Simulation summary

InSnBa2 (Cm) by DFT (PBEsol) → volume 44 Å3/atom
CdZnTe2 (Pmc21) by PET-OMAD-S (machine-learned potential) → volume 31 Å3/atom
PtLa4SeTeS (Imma) by PET-MAD-S 1.6 (machine-learned potential) → volume 29 Å3/atom
RhPdCaGeP (C2) by r2SCAN meta-GGA → volume 17 Å3/atom
pyrite-type SiN2 by non-SCC DFTB (tight binding) → volume 9 Å3/atom
Co4SiGe (Pmn21) by DFT (PBEsol) → volume 11 Å3/atom
AgYBaSSe2 (Cmcm) by MACE-MPA-0 (machine-learned potential) → volume 26 Å3/atom
TlAg2AsS4 (I222) by DFT (PBEsol) → volume 23 Å3/atom